| Compound | Symmetry | System | Theory | Remark | Result |
|---|---|---|---|---|---|
| baddeleyite (ZrO2) | - | Sc_Zr–Cl_O complex, charge +2, on the O site with 3 Zr at 2.05 to 2.16 Å, atom: Sc with 6 O at 2.00 to 2.34 Å and 1 Cl at 2.45 Å, part of the defect | HSE06 ΔSCF on r2SCAN geometries | such values missed their lab check, which had only other elements | ΔEB(Sc 2p) relative to Sc_Zr (q = -1) 0.61 eV |
| hexagonal SiC | No. 186 | substitutional Si on the C site at the Si core of the 90° Shockley partial on the basal plane, 4H polytype, Burgers vector 1/3⟨1-100⟩, line along ⟨11-20⟩, glide plane (0001), core structure: glide set, with the double-period reconstruction, one defect per 12.3 Å of line | DFT-r2SCAN | this method missed its lab check in Si | segregation energy to the dislocation for charge state 0, sign chosen so that positive means attraction 2.36 eV; segregation energy to the dislocation for charge state +1, sign chosen so that positive means attraction 2.74 eV |
| Co(0001) (clean surface) | - | O atom (bonded to N, and to Co of the surface) of intact adsorbed N2O, θ = 1.19 nm⁻² | PBEsol ΔSCF on r2SCAN+rVV10 geometries | at best metastable, as a reacted form is lower | O 1s core-level binding energy relative to EF (calibrated against one experimental peak) 530.35 eV |
| monoclinic BiSbTe3 | No. 10 | point defect Mo_i, chemically ordered alloy | DFT-HSE06 | - | d_min(Mo–Te), q = +3 2.80 Å; d_min(Mo–Sb), q = +1 2.67 Å; d_min(Mo–Sb), q = 0 2.59 Å |
| the reaction Al(EtCp)Cl* → Al(EtCp)* + Cl* on Al-terminated NiAl(100) | - | - | harmonic transition-state theory on r2SCAN+rVV10//rev-vdW-DF2 | the same calculation in rev-vdW-DF2 missed its lab check on barriers; an adsorbate's ring lies on the surface, and has nearly left its metal | log10(kf/s⁻¹) at 200 °C 8.6; log10(kf/s⁻¹) at 300 °C 9.4; log10(kf/s⁻¹) at 400 °C 9.9; log10 kb (s⁻¹ per site, unit coverages) at 300 °C 8.3 |
| amorphous gallium-zinc oxide (1:2 Ga:Zn) | - | O atom (bonded to 1 Ga and 3 Zn at 1.87 to 2.18 Å) (the lower in coupling of 2 such), quenched structure 4, no defects | r2SCAN with semicore states | such values missed their lab check; a learned potential made the glass | ¹⁷O quadrupolar coupling constant C_Q -2.48 MHz |
| orthorhombic NiSi | No. 62 | Al_Si–N_Ni pair with N off-center, MnP structure, supercell of 96 lattice sites, interatomic distance 1.89 Å, site-to-site distance 2.31 Å, 1 shared host neighbour(s), N bonded to 2 Si and 1 Ni | DFT-r2SCAN | - | shortest N-Si interatomic distance 1.77 Å; offset Δr(N) from the lattice site 1.04 Å |
| SiH3CH3* → CH3* + SiH3* step on Si-terminated C54 TiSi2(111) at an I pre-coverage of 5.9 nm⁻² | - | 1.36 nm² surface supercell | r2SCAN+rVV10//rev-vdW-DF2 | the same calculation in rev-vdW-DF2 missed its lab check on clean surfaces' barriers; the surface itself rearranges; the layer has a lower arrangement that the search missed; DFT didn't follow the whole path | reverse activation barrier from the separately adsorbed products 1.48 eV |
| reaction Ni(EtCp)2* → Ni(cyclo[C(CHCH3)CHCHCHCH])(EtCp)* + H* on Al-terminated Ni2Al3(10-11) | - | - | optB88-vdW//rev-vdW-DF2 | the same calculation in rev-vdW-DF2 missed its lab check | activation energy (Ea) relative to the adsorbed reactant state 1.08 eV; TS energy vs. gas-phase reactant -1.11 eV |
| Si-decorated coherent Ir(111)/Ru(0001) interface | - | Γ = 1/0.77 atoms/nm², 1:1 interface supercell, twisted by 0°, Ru lattice strained 0.5% and 0.5% | DFT-PBEsol | the same calculation in r2SCAN missed its lab check; an idealized interface, with no sites tried inside the Ru; the conductor would break within itself first | Rice-Wang embrittlement energy per solute atom, signed negative for embrittlers and positive for cohesion enhancers, solute ending up on the Ru fracture surface -0.59 eV |
| α-quartz SiO2 | - | Cu_i–Zr_Si complex, charge 0, spin 1/2, about C1 symmetry, nucleus: Zr with 4 O at 1.93 to 2.00 Å and 1 Cu at 2.61 Å, part of the defect, 2.61 Å from the atom with the most spin | PBEsol on HSE06 geometries | this charge is never the stable one | net unpaired spin inside the atomic Voronoi polyhedron 0.179 electrons |
| H–Ge(111) (one H on each surface Ge) | - | ordered monolayer of the alkyne C8H6 (Ge-H* + R-C≡CH → Ge-CH=CHR*, R = phenyl), 2-molecule cell, 4.81 molecules/nm² | r2SCAN+rVV10 on rev-vdW-DF2 geometries | this kind of calculation missed its lab check; such changes were mostly too negative | work function shift relative to the uncoated surface, from the vacuum potential step in the absence of band bending -1.02 eV |
| reaction 2 CoCp(CO)2(g) + 1/2 Si2Cl6(g) + 5/2 H2(g) → Co2Si(s) + 2 CpH(g) + 4 CO(g) + 3 HCl(g) | - | - | rev-vdW-DF2 | this method missed its lab check, putting depositions too far uphill | reaction energy without zero-point or thermal corrections 4.34 eV; free energy of reaction, ΔGr, at 200 °C and a partial pressure of 1 bar for each gas 1.32 eV; free energy of reaction, ΔGr, at 300 °C and a partial pressure of 1 bar for each gas 0.72 eV; free energy of reaction, ΔGr, at 400 °C and a partial pressure of 1 bar for each gas 0.13 eV |
| HfO2 | Pca21 | La on Hf's site, charge +1, spin 1, about C1 symmetry, nucleus: Hf with 7 O at 2.03 to 2.26 Å, 8.28 Å from the atom with the most spin | DFT-HSE06 | a lower, rearranged state exists; the defect's images may have set the spin's place; the electron may be partly the host's own; the isotropic part lacks core polarization | principal component of A(¹⁷⁷Hf) with the smallest absolute value 3.81 MHz; principal component of A(¹⁷⁷Hf) with the second-largest magnitude 3.91 MHz; ¹⁷⁷Hf HFC principal value Aii (greatest in magnitude) 11.4 MHz |
| oxygen vacancy close to the interface between amorphous SiO2 and (-201) β-Ga2O3 | - | at a depth of 3.0 Å in amorphous SiO2 from interface 1, 2-fold coordinated by Si | HISS | one site in one model; not converged with the cell's size; the same calculation in HSE06 missed its lab check | Hubbard U of the defect level, U_eff, with q = +1 as the middle charge state -2.75 eV |
| the reaction cyclo[C(O)CCHCHCHCH]* + O* → cyclo[C(O)CCCHCHCH]* + OH* on Ir(100) | - | - | r2SCAN+rVV10//rev-vdW-DF2 | not checked against measurements | ΔE_rxn (species adsorbed separately) -0.09 eV |
| bond-breaking attack by aqueous OH⁻, with N(CH3)4⁺ present, on the Si–O bond of the low-k SiOCH model cluster Si(OSiH3)(CH3)2–OSiH3 | - | 3 more waters included explicitly, 1 mol dm⁻³ etchant with its components already associated, proceeds associatively | LC-ωPBE-D3(BJ)/SMD//B3LYP-D4 | this method missed its lab check; the change with temperature is unreliable | per-bond log10 TST rate (rate in s⁻¹) for 1 M preassociated etchant at T = 80 °C 1.7 |
| cubic AlAs | No. 216 | pulled along [100] under a steady isostatic pressure of 8 GPa, otherwise free to deform, stress and strain zeroed after pressurization | DFT-r2SCAN | past the first instability in r2SCAN | strain enthalpy at 22.5% tensile strain 324.9 meV per atom; strain enthalpy at 25% tensile strain 403.0 meV per atom; strain enthalpy at 27.5% tensile strain 487.4 meV per atom; strain enthalpy at 30% tensile strain 575.0 meV per atom; strain enthalpy at 32.5% tensile strain 662.2 meV per atom; strain enthalpy at 35% tensile strain 742.7 meV per atom |
| monoclinic Ni3Sn4 | No. 12 | (001) surface orientation, in-plane transport direction orthogonal to [010], no grain boundaries, purely diffuse surface scattering | r2SCAN + a Boltzmann size-effect model | not checked against measurements; its bulk resistivity comes from a calculation that missed its lab check | resistivity of a 5 nm wide square wire at 295 K 75.1 μΩ-cm; resistivity of a 10 nm wide square wire at 295 K 47.0 μΩ-cm; resistivity of a 20 nm wide square wire at 295 K 32.9 μΩ-cm |
| a single H adatom on bare InAs(110) | - | - | transition-state theory on PBEsol with r2SCAN+rVV10's prefactor | the same calculation in r2SCAN+rVV10 missed its lab check on barriers | surface-diffusion hop rate per path, lowest-barrier direction, 25 °C 0.44 s⁻¹; surface-diffusion hop rate per path, lowest-barrier direction, 100 °C 230 s⁻¹; surface-diffusion hop rate per path, lowest-barrier direction, 250 °C 310000 s⁻¹; surface-diffusion hop rate per path, lowest-barrier direction, 400 °C 1.7e+07 s⁻¹ |
| stibnite Sb2S3 | - | point defect Hf_Sb, 4c Wyckoff site, 5 S neighbors, mean distance 2.70 Å | DD-RSH-CAM | this method missed its lab check | most positive thermodynamically stable charge state 1 e; minimum stable charge q_min -1 e |
| perovskite BaTiO3 with 1 Mg for Ti and 2 Nb for Ti in 8 formula units | - | lowest arrangement found, stress-free, space group Cm, pseudocubic axes a ≤ b ≤ c | DFT-PBEsol | the same calculation in PBEsol on the r2SCAN+rVV10 structure missed its lab check | aa component of the electronic dielectric tensor 5.65; high-frequency relative permittivity ε∞ in the b direction 5.59; high-frequency dielectric constant along c 5.59 |
| am-In2O3 | - | In atom (neighbours O at 2.05, 2.06, 2.19 and 2.45 Å; H at 1.83 Å; nearest metal In at 3.12 Å; 1.83 Å from the defect) at an O vacancy holding one H (charge +1; as H on metal; the missing O was bonded to 4 In; nearest metals In at 2.0 Å, In at 2.3 Å, In at 2.4 Å, In at 2.8 Å and In at 4.0 Å) | DFT-r2SCAN | not checked against measurements; a learned potential made the glass; without the cell's charged background, about 0.2 eV higher per unit of positive charge; with the core hole its sign may differ | initial-state chemical shift of the In 1s binding energy from its mean in the defect-free film 0.85 eV; defect-induced initial-state shift in the In 1s binding energy of the same atom 0.50 eV |
| tetragonal MgF2 | No. 136 | rutile-type structure, uniaxial tension along [100], other stresses relaxed | DFT-r2SCAN | - | strain energy at 1% tensile strain 0.3 meV per atom; strain energy at 2.5% tensile strain 1.7 meV per atom; strain energy at 5% tensile strain 6.7 meV per atom; strain energy at 7.5% tensile strain 15.3 meV per atom; strain energy at 10% tensile strain 27.1 meV per atom; strain energy at 12.5% tensile strain 42.2 meV per atom |